DFT results

Pt4AlGa3Ge4 in P-43m, -1% uniaxial strain along [001]
functional: GGA-PBEsol
lowest optical phonon at the zone centre (negative if imaginary): 81.11 cm⁻¹

orthorhombic NbAu₅ in Cmmm, orthorhombic
functional: r²SCAN
lowest optical phonon at the zone centre (negative if imaginary): 52.71 cm⁻¹